DFT results

amorphous InGaZnO4, Ga atom (bonded to 4 O; 3.91 Å from the defect) at an O vacancy holding one H (charge -1; as H on metal; the missing O was bonded to 3 In and 1 Ga; nearest metals Ga at 1.5 Å, Zn at 1.9 Å, Ga at 2.2 Å, Zn at 3.2 Å and Ga at 3.3 Å) by r2SCAN (remark: such values missed their lab check; a learned potential made the glass; metals trap two of the electrons, and in HSE06 such forms are almost never as stable as charge +1) => C_Q(⁷¹Ga) 21.3 MHz, electric field gradient asymmetry parameter 0.76
tetragonal SnO, B_i defect, under the most favourable growth conditions for the dopant, Δμ_B = -2.13 eV relative to the elemental phase by r2SCAN+rVV10 with HSE06 band edges (remark: an unsure finite-size correction; a lower state may be missing; not checked against measurements) => formation energy at the VBM for charge state +1 3.46 eV, formation energy (E_F = E_g/2) 3.60 eV
MoNCl2* + H* → MoNCl* + HCl* on the Mo/N-terminated β-Mo2N(001) surface by rev-vdW-DF2 (remark: this method puts whole depositions too far uphill) => ΔE of reaction with adsorbates at infinite separation 1.78 eV
uncovered (111) face of rhodium, C atom (bonded to 3 H and N, and to Rh of the surface) of intact adsorbed Ta(NMe2)5, adsorbate coverage of 1.01 per nm² by PBEsol ΔSCF on r2SCAN+rVV10 geometries (remark: not checked against measurements; at best metastable, as a reacted form is lower) => shift in carbon 1s binding energy from that of carbon bonded to 3 H and N in gaseous pentakis(dimethylamino)tantalum, after addition of the adsorbate-free surface's work function -0.44 eV
gas-phase reaction BCl2(NEt2) → BCl2(NHEt) + C2H4 by r2SCAN-D4//PBE0-D3(BJ) (remark: not checked against measurements) => ΔH(298 K) of reaction 81.7 kJ mol⁻¹
a-SiCN:H with 39 at.% H (modeled as Si36N22C28H54), reaction Si-N + H2 → Si-H + H-N of one molecule with one Si-N bond, cleavage of one typical 1.77 Å bond between the attacked Si (bonded to 1 N, 3 C) and N (bonded to 3 Si, at 113° and 119° to the cleaved bond) by transition-state theory on r2SCAN+rVV10 (remark: not checked against measurements; the glass is a bond-switching model; the highest of 2 saddles; no tunnelling or back reaction) => decadic logarithm of the kinetic prefactor in s⁻¹ with the zero-point vibrational term at 25 °C 9.2, common logarithm of the rate constant in s⁻¹ at T = 400 °C, given a molecule neighboring the bond -11.2, log₁₀ of the pseudo-first-order rate constant per bond in s⁻¹, in equilibrium with gas at 1 bar and 400 °C -13.6, decadic logarithm of the kinetic prefactor in s⁻¹ with the zero-point vibrational term at 400 °C 9.1, common logarithm of the rate constant in s⁻¹ at T = 900 °C, given a molecule neighboring the bond -2.7, log₁₀ of the pseudo-first-order rate constant per bond in s⁻¹, in equilibrium with gas at 1 bar and 900 °C -5.0
otherwise H-covered Ge(110), band of the twist of SiH2 bonded to Ge and Si (mixed with the rock of SiH3 bonded to Si; one mode per cell) at the reacting site after the step Si2H6(g) → Si2H5* + H* (at two bonded surface atoms (bare Ge and bare Ge)), 1.4 nm² cell by r2SCAN+rVV10 (remark: not checked against measurements; this method's intensities are noisy on Si and Ge, and weak ones by twofold or more; the product may have lower forms) => infrared intensity I_⊥ (per cell, field perpendicular to the surface plane) 1.3 km/mol
fluorinated α-Al2O3 (0001) surface with an F coverage of 10.2 nm⁻², reaction Al* + F* + C2H6(g) → Al(C2H5)* + HF(g) at a top Al atom (originally bonded to 3 F and 3 O), on a reconstructed surface, cell area 1.37 nm² by ωB97M-V//r2SCAN+rVV10 (remark: not checked against measurements; a state may be metastable; the starting site has a lower form; the surface has many rebuilt forms, and lower ones may exist) => ligand uptake energy (negative = exothermic) 1.81 eV
amorphous mixed oxide of indium, gallium and zinc in the atomic proportions 1:3:6, Zn atom (bonded to 4 O at 1.90 to 2.03 Å), melt-quench model no. 1, without defects by r2SCAN (remark: such values missed their lab check; a learned potential made the glass) => ⁶⁷Zn C_Q -12.5 MHz, electric field gradient asymmetry parameter 0.55
orthorhombic (Pca2_1) Hf0.5Zr0.5O2(111) ferroelectric capacitor with Ru(0001) electrodes at zero bias, 6 cation planes thick, ordered alloy, hcp Ru strained to fit the film, abrupt single-domain model, polarization counted from cubic fluorite, with 1/2 N added for each outermost cation at its top interface, polarized toward the top interface, at the interface that the polarization points away from by r2SCAN+rVV10 (remark: not checked against measurements) => number of contacts from film O to electrode Ru, normalized by interface area 11.0 per nm², shortest distance from a film oxygen atom to an electrode ruthenium atom 1.98 Å, avg. contact length, film O to electrode Ru 2.18 Å, number of contacts from film Zr to electrode Ru, normalized by interface area 17.7 per nm², shortest distance from a film zirconium atom to an electrode ruthenium atom 2.97 Å, avg. contact length, film Zr to electrode Ru 3.45 Å
second activated complex formed as HF splits the silicon–oxygen bond of Si(OH)2F-OSi(OH)3 (a cluster mimicking SiO2) in aqueous solution, 3 further explicit waters, etchant at 1 mol/L, associative path; at this point: H transfer by B3LYP-D4/C-PCM => Si–O distance to the leaving group 1.821 Å, imaginary frequency (absolute value) 531 cm⁻¹
HCl_ads → Cl_ads + H_ads on the (0001) surface of ruthenium by harmonic transition-state theory on r2SCAN+rVV10//rev-vdW-DF2 (remark: the same calculation in rev-vdW-DF2 missed its lab check on barriers; no saddle was found on the path) => log10(k_1/s⁻¹), forward step, T = 200 °C 11.5, log10(k_1/s⁻¹), forward step, T = 300 °C 11.9, log10(k_1/s⁻¹), forward step, T = 400 °C 12.1, 300 °C reverse rate constant per site at unit coverages, log10(k/s⁻¹) -5.7, log₁₀ of the surface reaction probability per collision from the gas phase at 300 °C 0.0
single gas-phase pair of neutral S and Ga atoms, lowest electronic state found, classical scattering, repulsive part of the potential, vs. center-of-mass energy by scalar-relativistic MP2 (remark: not checked against measurements) => MTCS at 100 eV 3.20 Å², MTCS at 300 eV 1.88 Å², MTCS at 1000 eV 0.981 Å², MTCS at 3000 eV 0.464 Å²
gas-phase ion-pair formation e⁻ + IrCp(NCMe) → IrCp⁻ + MeCN⁺ + e⁻, NCMe: acetonitrile by r2SCAN-D4//ωB97X-D3(BJ) (remark: not checked against measurements) => thermochemical onset at 0 K 12.47 eV
nitrided 4H-SiC/SiO2 stack with (0001) and (000-1) interfaces, model's only Si atom bonded to three N and one C in the 4H-SiC in a stack by PBEsol on HSE06 geometries (remark: atoms' shifts narrowly missed their lab check; one small model of the interface; the frozen core made Si's shifts 12% too large in test molecules) => initial-state Si 2p binding-energy shift (relative to the mean line inside the 4H-SiC) 1.24 eV
gaseous TaEt2 by ωB97M-V//PBE0-D3(BJ) => spin multiplicity of the ground state 2